formula  system  theory  remark  zinc 2p core-level binding energy minus its mean value in the film without defects [eV]
am-InGaZnO₄  Zn atom (with a share of the trapped electrons; neighbours O at 2.01, 2.01 and 2.26 Å; nearest metal Zn at 2.44 Å; 2.42 Å from the defect) at an O vacancy (charge 0; the missing O was bonded to 1 Ga and 2 Zn; nearest metals Zn at 1.8 Å, Zn at 2.4 Å, Ga at 3.5 Å, Zn at 3.6 Å and Zn at 3.6 Å)  HSE06 ΔSCF on r2SCAN geometries  not checked against measurements; a learned potential made the glass; it may ionize in a larger cell; includes a lasting rearrangement of the glass  -0.89